Computed values

PBEsol ΔSCF on r2SCAN geometries gives the carbon–phosphorus complex (CP–PIn) in InP (charge +1, atom: P with 1 C at 1.78 Å and 3 P at 2.30 Å, part of the defect) (remark: such values missed their lab check, which had only other elements; one k-point can split like atoms by about 0.3 eV) a P 2p binding energy shift with respect to the pristine bulk of 3.05 eV.